First-principles data

Calculations on a (0 1 0)-oriented surface of Ta-Mo compound TaMo (space group C2/m) (slab thickness = 4.5 Å) with HISS+SOC yield a vacuum work function of 4.65 eV.